Simulation summary

We ran PBEsol on LiTaIrAl in F-43m (+4.5% biaxial strain in the (001) plane, other dimensions held) (remark: without LO-TO splitting) and found that its highest phonon wavenumber at q = 0 (without LO–TO splitting) is 416 cm⁻¹.

When Mg2NiZn in Fm-3m is calculated with r2SCAN, the density of states within about 0.2 eV of the Fermi energy is 0.367 states/eV per atom, the ⟨v_F⟩ is 8.853 10⁵ m/s, the direction-averaged Drude plasma frequency is 7.182 eV and the direction-averaged ρλ is 8.709 10⁻¹⁶ Ω m².

When ordered Ge0.5Sn0.5O2 in Cmmm is calculated with HSEsol, the calculated band gap is 2.8 eV.

We ran rVV10 on WPtS3Te in P3m1 and found that its bulk modulus B is 46 GPa.

When Ti2Ir3Al in P4/mmm is calculated with PBEsol, the density of states within about 0.2 eV of the Fermi energy is 0.603 states/eV per atom, the VRH shear modulus G is 111.9 GPa, the isotropic Young's modulus in the Voigt–Reuss–Hill (VRH) scheme is 291.8 GPa, the C11 is 449.1 GPa, the C12 is 123.7 GPa and the C13 is 180.1 GPa.

We ran r2SCAN+D3(BJ) on BTe in P-3m1 (remark: without LO-TO splitting) and found that its highest phonon wavenumber at q = 0 (without LO–TO splitting) is 999 cm⁻¹.

When ZnAl4Si in I41/amd is calculated with SevenNet-0 (machine-learned potential) (remark: without LO-TO splitting), the highest phonon wavenumber at q = 0 (without LO–TO splitting) is 291 cm⁻¹.

We ran r2SCAN+rVV10 on AgYAl4 in Immm (lattice fixed to that of MgYAl4) and found that its density of states within about 0.2 eV of the Fermi energy is 0.407 states/eV per atom.

When CsPbTlCl6 in P312 (+1% biaxial strain in the (11-20) plane) is calculated with MACE-MPA-0 (machine-learned potential), the volume is 42 Å3/atom.

We ran DSH on Na2CdSnS4 in I-4 and found that its calculated band gap is 3.9 eV.

When V2Nb3N5 in P-6m2 is calculated with LDA (VWN), the calculated band gap is 0.0 eV.

When Ti6PdPt in Pm-3 is calculated with r2SCAN, the density of states within about 0.2 eV of the Fermi energy is 1.213 states/eV per atom.

We ran PET-OMat-S (machine-learned potential) on Na2PbI4 in Cmmm (+2.4% biaxial strain in the (001) plane, other dimensions held) and found that its strain energy is 2.890 meV/atom and its direction-averaged in-plane stress σ_ip (positive for tension) is 0.441 GPa.

We ran PET-OMAD-S (machine-learned potential) on VPd in P4/mmm and found that its formation enthalpy is -0.2 eV atom⁻¹.

When NaSrInF6 in P312 is calculated with DD-r2SCANH, the calculated band gap is 11.6 eV.

When Li2MgGeSe3S in P1 is calculated with N12, the calculated band gap is 2.3 eV.

When Co2Al3Si in Pn-3m is calculated with LDA, the density of states within about 0.4 eV of the Fermi energy is 0.606 states/eV per atom and the enthalpy of mixing ΔH_mix from the Fm-3m end members CoSi2 and CoAl2 is -11.59 meV/atom.

When La2NiGa in P4/mmm is calculated with PBEsol+SOC, the density of states within about 0.2 eV of the Fermi energy is 0.806 states/eV per atom.

When SbInO3 in Pnma is calculated with PBEsol, the orientationally averaged effective hole mass (harmonic average) is 1.735 m_0, the VRH shear modulus G is 55.14 GPa, the isotropic Young's modulus in the Voigt–Reuss–Hill (VRH) scheme is 144.1 GPa, the highest phonon frequency at q = 0 for the cell used in the calculation is 574.4 cm⁻¹, the Poisson's ratio (Voigt–Reuss–Hill average) is 0.307 and the isotropic aggregate V_P is 5.279 km/s.

We ran BEEF-vdW on Ta2Au2In in I4/mmm and found that its density of states within about 0.2 eV of the Fermi energy is 0.842 states/eV per atom.

When ordered In0.2Al0.8P in I-4 is calculated with PBEsol, the bulk modulus B is 83 GPa.

We ran r2SCAN+D3(BJ) on Hg3GeO4 in P1 and found that its elastic Debye temperature θ_D is 176.9 K.

We ran r2SCAN+rVV10 on Ti3Se2 in I4/mmm (lattice fixed to that of Hf3Se2) and found that its avg. NN distance r_NN is 2.627 Å and its mean distance between the Ti site and its first-shell neighbors is 2.857 Å.

We ran MACE-MPA-0 (machine-learned potential) on Sc2Ru2Al in Immm and found that its volume is 18 Å3/atom.